First-principles data

TaMn2B4 (Immm), (010) surface plane, film thickness 4.7 Å
functional: GGA-PBEsol
mean distance to the nearest neighbour: 1.946 Å
distance between the film's outermost nuclei: 3.122 Å
shortest distance between two atoms: 1.759 Å

NaLiSeO4 (I-4), (100) surface plane, film thickness 13.2 Å
functional: HSE
mean distance to the nearest neighbour: 1.773 Å
distance between the film's outermost nuclei: 12.53 Å
shortest distance between two atoms: 1.622 Å

Mg2PbS3 (P-3m1), (11-20) surface plane, film thickness 3.8 Å
functional: HSE
mean distance to the nearest neighbour: 2.449 Å
distance between the film's outermost nuclei: 2.057 Å
shortest distance between two atoms: 2.407 Å

Li3YAs2, (10-10) slab, film thickness ~11 Å, plane indexed on the ordered lattice, Ag replacing the outermost Li atoms
functional: GGA-PBEsol
mean distance to the nearest neighbour: 2.592 Å
height between the outermost atoms: 9.595 Å
distance from a replaced site to the nearest atom of the rest of the film: 2.541 Å

LaYNi2Ge4 (Amm2), (110) surface, 5.9 Å film
functional: r²SCAN
mean distance to the nearest neighbour: 2.486 Å
distance between the film's outermost nuclei: 4.993 Å
shortest distance between two atoms: 2.253 Å

Ba8Mg (I4/mmm), (101) surface, 9.0 Å film
functional: r²SCAN
mean distance to the nearest neighbour: 3.982 Å
distance between the film's outermost nuclei: 7.739 Å
shortest distance between two atoms: 3.734 Å

Rh4PtGa5 (P4/mmm), (110) surface, 4.1 Å film
functional: r²SCAN
mean distance to the nearest neighbour: 2.598 Å
distance between the film's outermost nuclei: 2.276 Å
shortest distance between two atoms: 2.581 Å

MoPd2 (R-3m), (11-20) surface plane, film thickness 11.0 Å
functional: r²SCAN
mean distance to the nearest neighbour: 2.601 Å
distance between the film's outermost nuclei: 9.695 Å
shortest distance between two atoms: 2.404 Å

Mg2InBi (Pmmn), (100) surface, 10.5 Å film
functional: GGA-PBEsol
remark: doubtful: the cell's symmetry or starting geometry may have kept it from a lower structure
mean distance to the nearest neighbour: 3.087 Å
distance between the film's outermost nuclei: 7.955 Å
shortest distance between two atoms: 3.050 Å

ZrRuRhGa (F-43m), (110) surface plane, film thickness 6.6 Å
functional: r²SCAN
mean distance to the nearest neighbour: 2.636 Å
distance between the film's outermost nuclei: 4.572 Å
shortest distance between two atoms: 2.572 Å

CaAg4Zn2 (I4/mmm), (101) surface plane, film thickness 12.5 Å
functional: r²SCAN
mean distance to the nearest neighbour: 2.735 Å
distance between the film's outermost nuclei: 10.90 Å
shortest distance between two atoms: 2.621 Å

In8Al, (100) slab, around 10 angstroms thick, outermost indium swapped out for lead
functional: GGA-PBEsol
mean distance to the nearest neighbour: 3.082 Å
height between the outermost atoms: 7.916 Å
distance from a replaced site to the nearest atom of the rest of the film: 3.082 Å